Computed values

| Formula | Symmetry | Case | Functional | Remark | Distance between the Al-Al neighbours that the load stretches most (at 35% tensile strain) [Å] | Distance between the Al-Al neighbours that the load stretches most (at 37.5% tensile strain) [Å] | Distance between the Al-Al neighbours that the load stretches most (at 40% tensile strain) [Å] |
|---|---|---|---|---|---|---|---|
| cubic aluminium | Fm3̄m | relaxed [100] tensile loading at a fixed hydrostatic pressure of 4 GPa, with the pressurized crystal as the stress and strain reference | r2SCAN meta-GGA | past the first instability in r2SCAN | 3.251 | 3.290 | 3.329 |